First-principles data

DFT-r2SCAN run on Ba2O5Sc2 (Pbam), Cs dopant on a Ba site, 1 of 8 replaced finished: net spin magnetization integrated over the cell = 0.999 Bohr magnetons, largest single-site spin moment (m_max) = 0.216 Bohr magnetons
r2SCAN+rVV10 run on Sn3Te4 (R-3m), Bi dopant on a Sn site (site 2 of 2), 1 of 12 replaced finished: density of states within about 0.4 eV of the Fermi energy = 0.459 states/eV per atom